Computed values

AlPO$_{4}$ (space group C2/c) | r²SCAN | average atomic basin volume of aluminum from Bader analysis 3.5 Å³ | average atomic basin volume of phosphorus from Bader analysis 2.7 Å³ | average atomic basin volume of oxygen from Bader analysis 18.4 Å³
Ag$_{3}$SeF$_{8}$ (space group C222) | r²SCAN | average atomic basin volume of silver from Bader analysis 19.9 Å³ | average atomic basin volume of selenium from Bader analysis 9.7 Å³ | average atomic basin volume of fluorine from Bader analysis 15.4 Å³
Rb2LiBaBr5 (space group Cmc21) | r²SCAN+rVV10 | average atomic basin volume of rubidium from Bader analysis 28.4 Å³ | average atomic basin volume of lithium from Bader analysis 4.0 Å³ | average atomic basin volume of barium from Bader analysis 28.5 Å³ | average atomic basin volume of bromine from Bader analysis 44.6 Å³
Cu2Au8Zn (space group C2/m) | r²SCAN | average atomic basin volume of copper from Bader analysis 11.2 Å³ | average atomic basin volume of gold from Bader analysis 18.1 Å³ | average atomic basin volume of zinc from Bader analysis 11.4 Å³
Ca$_{2}$Pd$_{3}$GaGe$_{4}$ (space group P$\bar{4}$m2) | r²SCAN | average atomic basin volume of calcium from Bader analysis 13.9 Å³ | average atomic basin volume of palladium from Bader analysis 21.8 Å³ | average atomic basin volume of gallium from Bader analysis 17.0 Å³ | average atomic basin volume of germanium from Bader analysis 19.6 Å³
CeGdS$_{3}$ (space group Pnma) | r²SCAN | average atomic basin volume of cerium from Bader analysis 19.6 Å³ | average atomic basin volume of gadolinium from Bader analysis 16.6 Å³ | average atomic basin volume of sulfur from Bader analysis 26.8 Å³
La$_{3}$GaO (space group P4/mmm) | r²SCAN | average atomic basin volume of lanthanum from Bader analysis 26.5 Å³ | average atomic basin volume of gallium from Bader analysis 29.2 Å³ | average atomic basin volume of oxygen from Bader analysis 13.2 Å³
Ti2IrPt (space group P4/mmm) | r²SCAN | average atomic basin volume of titanium from Bader analysis 9.4 Å³ | average atomic basin volume of iridium from Bader analysis 20.9 Å³ | average atomic basin volume of platinum from Bader analysis 20.8 Å³
Ba$_{2}$Sr$_{6}$PdPt (space group Fm$\bar{3}$m) | r²SCAN | average atomic basin volume of barium from Bader analysis 57.0 Å³ | average atomic basin volume of strontium from Bader analysis 33.6 Å³ | average atomic basin volume of palladium from Bader analysis 59.9 Å³ | average atomic basin volume of platinum from Bader analysis 60.3 Å³
SrCu$_{4}$AsP$_{2}$ (space group P4/mmm) | r²SCAN | average atomic basin volume of strontium from Bader analysis 16.4 Å³ | average atomic basin volume of copper from Bader analysis 13.2 Å³ | average atomic basin volume of arsenic from Bader analysis 19.5 Å³ | average atomic basin volume of phosphorus from Bader analysis 19.6 Å³
LiMoO$_{2}$(PO$_{4}$) (space group Pbcn) | r²SCAN | average atomic basin volume of lithium from Bader analysis 3.2 Å³ | average atomic basin volume of molybdenum from Bader analysis 8.9 Å³ | average atomic basin volume of phosphorus from Bader analysis 2.8 Å³ | average atomic basin volume of oxygen from Bader analysis 16.7 Å³
Cs$_{3}$TiCl$_{6}$ (space group C2/c) | r²SCAN+U+rVV10 | average atomic basin volume of cesium from Bader analysis 37.4 Å³ | average atomic basin volume of titanium from Bader analysis 9.6 Å³ | average atomic basin volume of chlorine from Bader analysis 32.6 Å³